Formula & Space group & System & Functional & Remark & Result \\
\hline
Ag$_2$Cu$_7$ & I4/mmm & - & r²SCAN & - & volume 13 Å³/atom \\
Ag$_2$AlBS$_4$ & I-4 & point defect In$_{\mathrm{B}}$, 1 in every 5 substituted & r2SCAN+D4 & - & theoretical widest gap near the Fermi level 2.372 eV; theoretical gap between filled and empty levels 2.372 eV \\
Hf3ZnO & Cmcm & (110) surface, 6.4 Å film & r²SCAN & - & density of states within about 0.2 eV of the Fermi level 0.974 states/eV per atom \\
Mn2ZnC & R-3m & (11-20) surface, 8.4 Å film & HSE06 & - & density of states within about 0.2 eV of the Fermi level 0.347 states/eV per atom; spin polarisation near the Fermi level -25.05 %; largest spin moment on one atom 3.310 μB \\
HfZr$_4$CN$_4$(0 1 0) surface & Imm2 & 4.6 Å thin film & HSE03 & doubtful & density of states within about 0.2 eV of the Fermi level 0.385 states/eV per atom \\
Zr$_3$TiWSi$_3$ & P-6c2 & point defect Hf$_{\mathrm{Ti}}$, 1 in every 4 substituted & PBEsol & - & density of states within about 0.4 eV of the Fermi level 0.599 states/eV per atom \\
Au$_6$AgIn$_2$(1 0 0) surface & P4$_2$/mnm & 4.4 Å thin film & r²SCAN & - & surface energy 0.9 J/m2 \\
NiAu & P4/nmm & (001) surface, 6.9 Å film & PBEsol+SOC & - & surface energy 1.2 J/m2 \\